Calculated properties

According to r²SCAN+SOC, conduction electrons in monoclinic LiGaCl4 (lithium tetrachlorogallate) (space group P2_1/c, #14) has a thermoelectric power at 600 K and a carrier density of 1e+18 cm⁻³ of -542 μV/K, a thermoelectric power at 600 K and a carrier density of 1e+19 cm⁻³ of -345 μV/K, a thermoelectric power at 600 K and a carrier density of 1e+20 cm⁻³ of -162 μV/K and a thermoelectric power at 600 K and a carrier density of 1e+21 cm⁻³ of -49 μV/K.
According to HSE06+SOC, conduction electrons in monoclinic SrGeO3 (strontium metagermanate) (space group C2/c, #15) has a thermoelectric power at 600 K and a carrier density of 1e+18 cm⁻³ of -472 μV/K, a thermoelectric power at 600 K and a carrier density of 1e+19 cm⁻³ of -277 μV/K and a thermoelectric power at 600 K and a carrier density of 1e+20 cm⁻³ of -109 μV/K.
At the HSE06+SOC level, conduction electrons in monoclinic BiAsO4 (bismuth orthoarsenate) (space group P2_1/c, #14) shows a thermoelectric power at 600 K and a carrier density of 1e+18 cm⁻³ of -666 μV/K, a thermoelectric power at 600 K and a carrier density of 1e+19 cm⁻³ of -468 μV/K, a thermoelectric power at 600 K and a carrier density of 1e+20 cm⁻³ of -274 μV/K and a thermoelectric power at 600 K and a carrier density of 1e+21 cm⁻³ of -102 μV/K.
At the r²SCAN+SOC level, holes in HoMgIn (space group P-62m) (remark: The undoped crystal's own electrons and holes change the coefficient by 10 μV/K or more up to 10²⁰ per cm³ at 300 K, up to 10²¹ at 600 K and up to 10²¹ at 900 K, and the second set's often at heavier doping and lower temperature too. Those values, of which some even have their sign reversed, hang on the overlap, and on giving electrons and holes the same relaxation time. r2SCAN can close a real gap. In the DFT code and without spin-orbit coupling, HSE06 gives these bands no gap) shows a thermoelectric power at 600 K and a carrier density of 1e+18 cm⁻³ of -26 μV/K, a thermoelectric power at 600 K and a carrier density of 1e+19 cm⁻³ of -26 μV/K, a thermoelectric power at 600 K and a carrier density of 1e+20 cm⁻³ of -25 μV/K and a thermoelectric power at 600 K and a carrier density of 1e+21 cm⁻³ of 28 μV/K.
According to HSE06+SOC, holes in monoclinic Ca2HfTiO6 (space group P2_1/c, #14) has a thermoelectric power at 600 K and a carrier density of 1e+18 cm⁻³ of 770 μV/K, a thermoelectric power at 600 K and a carrier density of 1e+19 cm⁻³ of 572 μV/K, a thermoelectric power at 600 K and a carrier density of 1e+20 cm⁻³ of 378 μV/K and a thermoelectric power at 600 K and a carrier density of 1e+21 cm⁻³ of 209 μV/K.
According to HSE06+SOC, conduction electrons in tetragonal Cu2InAlS4 (space group I-4, #82) has a thermoelectric power at 600 K and a carrier density of 1e+18 cm⁻³ of -392 μV/K, a thermoelectric power at 600 K and a carrier density of 1e+19 cm⁻³ of -204 μV/K and a thermoelectric power at 600 K and a carrier density of 1e+20 cm⁻³ of -68 μV/K.
According to HSE06+SOC, conduction electrons in orthorhombic BaCaMgTe3 (space group Cmcm, #63) has a thermoelectric power at 600 K and a carrier density of 1e+18 cm⁻³ of -479 μV/K, a thermoelectric power at 600 K and a carrier density of 1e+19 cm⁻³ of -284 μV/K and a thermoelectric power at 600 K and a carrier density of 1e+20 cm⁻³ of -115 μV/K.
According to HSE06+SOC, holes in rhombohedral PbMgF6 (space group R-3, #148) (remark: The holes are so heavy that they may hop rather than move in bands, which the calculation assumes) has a thermoelectric power at 600 K and a carrier density of 1e+18 cm⁻³ of 899 μV/K, a thermoelectric power at 600 K and a carrier density of 1e+19 cm⁻³ of 701 μV/K, a thermoelectric power at 600 K and a carrier density of 1e+20 cm⁻³ of 503 μV/K and a thermoelectric power at 600 K and a carrier density of 1e+21 cm⁻³ of 304 μV/K.
According to r²SCAN+SOC, holes in C10H12CdN4O4 (space group P-1) (remark: The holes are so heavy that they may hop rather than move in bands, which the calculation assumes) has a thermoelectric power at 600 K and a carrier density of 1e+18 cm⁻³ of 850 μV/K, a thermoelectric power at 600 K and a carrier density of 1e+19 cm⁻³ of 652 μV/K, a thermoelectric power at 600 K and a carrier density of 1e+20 cm⁻³ of 454 μV/K and a thermoelectric power at 600 K and a carrier density of 1e+21 cm⁻³ of 266 μV/K.
According to r²SCAN+SOC, conduction electrons in trigonal Ba2SrO3 (space group P-3m1, #164) has a thermoelectric power at 600 K and a carrier density of 1e+18 cm⁻³ of -609 μV/K, a thermoelectric power at 600 K and a carrier density of 1e+19 cm⁻³ of -411 μV/K, a thermoelectric power at 600 K and a carrier density of 1e+20 cm⁻³ of -220 μV/K and a thermoelectric power at 600 K and a carrier density of 1e+21 cm⁻³ of -71 μV/K.
At the r²SCAN+SOC level, holes in monoclinic Sr2SiSe2S2 (space group P2_1/m, #11) shows a thermoelectric power at 600 K and a carrier density of 1e+18 cm⁻³ of 673 μV/K, a thermoelectric power at 600 K and a carrier density of 1e+19 cm⁻³ of 474 μV/K, a thermoelectric power at 600 K and a carrier density of 1e+20 cm⁻³ of 277 μV/K and a thermoelectric power at 600 K and a carrier density of 1e+21 cm⁻³ of 95 μV/K.
At the r²SCAN+SOC level, holes in monoclinic InTeBr (space group P2_1/c, #14) shows a thermoelectric power at 600 K and a carrier density of 1e+18 cm⁻³ of 573 μV/K, a thermoelectric power at 600 K and a carrier density of 1e+19 cm⁻³ of 377 μV/K, a thermoelectric power at 600 K and a carrier density of 1e+20 cm⁻³ of 195 μV/K and a thermoelectric power at 600 K and a carrier density of 1e+21 cm⁻³ of 75 μV/K.
At the r²SCAN+SOC level, conduction electrons in rhombohedral CdGa4As4S (space group R3m, #160) shows a thermoelectric power at 600 K and a carrier density of 1e+18 cm⁻³ of -240 μV/K and a thermoelectric power at 600 K and a carrier density of 1e+19 cm⁻³ of -96 μV/K.
According to r²SCAN+SOC, conduction electrons in orthorhombic Ta3O7F (space group Cmmm, #65) has a thermoelectric power at 600 K and a carrier density of 1e+18 cm⁻³ of -628 μV/K, a thermoelectric power at 600 K and a carrier density of 1e+19 cm⁻³ of -430 μV/K, a thermoelectric power at 600 K and a carrier density of 1e+20 cm⁻³ of -237 μV/K and a thermoelectric power at 600 K and a carrier density of 1e+21 cm⁻³ of -77 μV/K.
According to HSE06+SOC, holes in cubic Ca6HfS8 (space group Fm-3m, #225) has a thermoelectric power at 600 K and a carrier density of 1e+18 cm⁻³ of 671 μV/K, a thermoelectric power at 600 K and a carrier density of 1e+19 cm⁻³ of 474 μV/K, a thermoelectric power at 600 K and a carrier density of 1e+20 cm⁻³ of 281 μV/K and a thermoelectric power at 600 K and a carrier density of 1e+21 cm⁻³ of 124 μV/K.
According to r²SCAN+SOC, holes in monoclinic BaCuGaF6 (space group C2, #5) (remark: The holes are so heavy that they may hop rather than move in bands, which the calculation assumes) has a thermoelectric power at 600 K and a carrier density of 1e+18 cm⁻³ of 810 μV/K, a thermoelectric power at 600 K and a carrier density of 1e+19 cm⁻³ of 612 μV/K, a thermoelectric power at 600 K and a carrier density of 1e+20 cm⁻³ of 413 μV/K and a thermoelectric power at 600 K and a carrier density of 1e+21 cm⁻³ of 210 μV/K.
According to r²SCAN+SOC, holes in clinopyroxene CaZnGe2O6 (space group C2/c) (remark: The holes are so heavy that they may hop rather than move in bands, which the calculation assumes) has a thermoelectric power at 600 K and a carrier density of 1e+18 cm⁻³ of 824 μV/K, a thermoelectric power at 600 K and a carrier density of 1e+19 cm⁻³ of 626 μV/K, a thermoelectric power at 600 K and a carrier density of 1e+20 cm⁻³ of 428 μV/K and a thermoelectric power at 600 K and a carrier density of 1e+21 cm⁻³ of 233 μV/K.
According to r²SCAN+SOC, holes in tetragonal CsSn2Cl5 (space group I4/mcm, #140) has a thermoelectric power at 600 K and a carrier density of 1e+18 cm⁻³ of 756 μV/K, a thermoelectric power at 600 K and a carrier density of 1e+19 cm⁻³ of 557 μV/K, a thermoelectric power at 600 K and a carrier density of 1e+20 cm⁻³ of 359 μV/K and a thermoelectric power at 600 K and a carrier density of 1e+21 cm⁻³ of 164 μV/K.
According to r²SCAN+SOC, conduction electrons in rhombohedral BaPtF6 (barium hexafluoridoplatinate(IV)) (space group R-3m, #166) has a thermoelectric power at 600 K and a carrier density of 1e+18 cm⁻³ of -841 μV/K, a thermoelectric power at 600 K and a carrier density of 1e+19 cm⁻³ of -642 μV/K, a thermoelectric power at 600 K and a carrier density of 1e+20 cm⁻³ of -445 μV/K and a thermoelectric power at 600 K and a carrier density of 1e+21 cm⁻³ of -250 μV/K.
According to r²SCAN+SOC, holes in monoclinic Ba2SiSe3S (space group P2_1/m, #11) has a thermoelectric power at 600 K and a carrier density of 1e+18 cm⁻³ of 654 μV/K, a thermoelectric power at 600 K and a carrier density of 1e+19 cm⁻³ of 456 μV/K, a thermoelectric power at 600 K and a carrier density of 1e+20 cm⁻³ of 260 μV/K and a thermoelectric power at 600 K and a carrier density of 1e+21 cm⁻³ of 78 μV/K.
According to HSE06+SOC, holes in monoclinic BaNbF7 (space group P2_1/m, #11) (remark: The holes are so heavy that they may hop rather than move in bands, which the calculation assumes) has a thermoelectric power at 600 K and a carrier density of 1e+18 cm⁻³ of 837 μV/K, a thermoelectric power at 600 K and a carrier density of 1e+19 cm⁻³ of 639 μV/K, a thermoelectric power at 600 K and a carrier density of 1e+20 cm⁻³ of 441 μV/K and a thermoelectric power at 600 K and a carrier density of 1e+21 cm⁻³ of 245 μV/K.
At the r²SCAN+SOC level, holes in trigonal MgBe2P2 (space group P-3m1, #164) (remark: The undoped crystal's own electrons and holes change the coefficient by 10 μV/K or more up to 10¹⁸ per cm³ at 900 K, and the second set's often at heavier doping and lower temperature too. Those values hang on the gap, and on giving electrons and holes the same relaxation time. r2SCAN usually makes a gap too narrow. HSE06 gives these bands a gap of 1.26 eV) shows a thermoelectric power at 600 K and a carrier density of 1e+18 cm⁻³ of 598 μV/K, a thermoelectric power at 600 K and a carrier density of 1e+19 cm⁻³ of 401 μV/K, a thermoelectric power at 600 K and a carrier density of 1e+20 cm⁻³ of 212 μV/K and a thermoelectric power at 600 K and a carrier density of 1e+21 cm⁻³ of 74 μV/K.
At the r²SCAN+SOC level, holes in rhombohedral SnSb2Te4 (space group R-3m, #166) (remark: The undoped crystal's own electrons and holes change the coefficient by 10 μV/K or more up to 10¹⁸ per cm³ at 300 K, up to 10¹⁹ at 600 K and up to 10²⁰ at 900 K, and the second set's often at heavier doping and lower temperature too. Those values hang on the gap, and on giving electrons and holes the same relaxation time. r2SCAN usually makes a gap too narrow. HSE06 gives these bands a gap of 0.12 eV) shows a thermoelectric power at 600 K and a carrier density of 1e+18 cm⁻³ of 128 μV/K, a thermoelectric power at 600 K and a carrier density of 1e+19 cm⁻³ of 251 μV/K, a thermoelectric power at 600 K and a carrier density of 1e+20 cm⁻³ of 197 μV/K and a thermoelectric power at 600 K and a carrier density of 1e+21 cm⁻³ of 63 μV/K.
According to HSE06, conduction electrons in zircon-type thulium orthovanadate has a thermoelectric power at 600 K and a carrier density of 1e+18 cm⁻³ of -601 μV/K, a thermoelectric power at 600 K and a carrier density of 1e+19 cm⁻³ of -404 μV/K, a thermoelectric power at 600 K and a carrier density of 1e+20 cm⁻³ of -213 μV/K and a thermoelectric power at 600 K and a carrier density of 1e+21 cm⁻³ of -71 μV/K.
At the HSE06+SOC level, conduction electrons in monoclinic ZnAl4O7 (space group C2/c, #15) shows a thermoelectric power at 600 K and a carrier density of 1e+18 cm⁻³ of -469 μV/K, a thermoelectric power at 600 K and a carrier density of 1e+19 cm⁻³ of -274 μV/K and a thermoelectric power at 600 K and a carrier density of 1e+20 cm⁻³ of -107 μV/K.
According to r²SCAN+SOC, holes in tetragonal Sr3Ga2O6 (space group I4/mmm, #139) has a thermoelectric power at 600 K and a carrier density of 1e+18 cm⁻³ of 650 μV/K, a thermoelectric power at 600 K and a carrier density of 1e+19 cm⁻³ of 452 μV/K, a thermoelectric power at 600 K and a carrier density of 1e+20 cm⁻³ of 259 μV/K and a thermoelectric power at 600 K and a carrier density of 1e+21 cm⁻³ of 110 μV/K.
According to r²SCAN+SOC, holes in BaAl2Te4 (space group P4/nbm) has a thermoelectric power at 600 K and a carrier density of 1e+18 cm⁻³ of 635 μV/K, a thermoelectric power at 600 K and a carrier density of 1e+19 cm⁻³ of 437 μV/K, a thermoelectric power at 600 K and a carrier density of 1e+20 cm⁻³ of 246 μV/K and a thermoelectric power at 600 K and a carrier density of 1e+21 cm⁻³ of 77 μV/K.
According to HSE06+SOC, holes in trigonal HgBr2 (mercury dibromide) (space group P-3m1, #164) has a thermoelectric power at 600 K and a carrier density of 1e+18 cm⁻³ of 755 μV/K, a thermoelectric power at 600 K and a carrier density of 1e+19 cm⁻³ of 557 μV/K, a thermoelectric power at 600 K and a carrier density of 1e+20 cm⁻³ of 367 μV/K and a thermoelectric power at 600 K and a carrier density of 1e+21 cm⁻³ of 202 μV/K.
According to r²SCAN+SOC, holes in monoclinic TiNb2O7 (titanium niobate) (space group Cm, #8) (remark: The holes are so heavy that they may hop rather than move in bands, which the calculation assumes) has a thermoelectric power at 600 K and a carrier density of 1e+18 cm⁻³ of 743 μV/K, a thermoelectric power at 600 K and a carrier density of 1e+19 cm⁻³ of 544 μV/K, a thermoelectric power at 600 K and a carrier density of 1e+20 cm⁻³ of 345 μV/K and a thermoelectric power at 600 K and a carrier density of 1e+21 cm⁻³ of 137 μV/K.
According to HSE06+SOC, conduction electrons in monoclinic Sr2GaGeN (space group P2_1/m, #11) has a thermoelectric power at 600 K and a carrier density of 1e+18 cm⁻³ of -224 μV/K, a thermoelectric power at 600 K and a carrier density of 1e+19 cm⁻³ of -408 μV/K, a thermoelectric power at 600 K and a carrier density of 1e+20 cm⁻³ of -222 μV/K and a thermoelectric power at 600 K and a carrier density of 1e+21 cm⁻³ of -70 μV/K.
According to r²SCAN+SOC, electrons in BaBi2O4 (space group R-3m) has a thermoelectric power at 600 K and a carrier density of 1e+18 cm⁻³ of -778 μV/K, a thermoelectric power at 600 K and a carrier density of 1e+19 cm⁻³ of -580 μV/K, a thermoelectric power at 600 K and a carrier density of 1e+20 cm⁻³ of -382 μV/K and a thermoelectric power at 600 K and a carrier density of 1e+21 cm⁻³ of -184 μV/K.
At the r²SCAN+SOC level, conduction electrons in low-temperature germanium disulphide (space group Fdd2, #43) shows a thermoelectric power at 600 K and a carrier density of 1e+18 cm⁻³ of -700 μV/K, a thermoelectric power at 600 K and a carrier density of 1e+19 cm⁻³ of -501 μV/K, a thermoelectric power at 600 K and a carrier density of 1e+20 cm⁻³ of -304 μV/K and a thermoelectric power at 600 K and a carrier density of 1e+21 cm⁻³ of -118 μV/K.